First-principles data

## an O vacancy with added 2 F near the interface of SiO2 on Si0.75Ge0.25(001) strained to Si, 0.3 Å into the Si0.75Ge0.25 from interface 1
DFT-r2SCAN results
remark: one site in one model; includes a wider rearrangement of the stack; not checked against measurements
binding energy (positive if bound) relative to 2 separate atoms of interstitial F 8.4 Å into the Si0.75Ge0.25 (Fermi level at the VBM of Si0.75Ge0.25): 4.22 eV
binding energy (positive if bound) relative to 2 separate atoms of interstitial F 8.4 Å into the Si0.75Ge0.25 (Fermi level at mid-gap of Si0.75Ge0.25): 4.79 eV
binding energy (positive if bound) relative to 2 separate atoms of interstitial F 8.4 Å into the Si0.75Ge0.25 (Fermi level at the CBM of Si0.75Ge0.25): 4.44 eV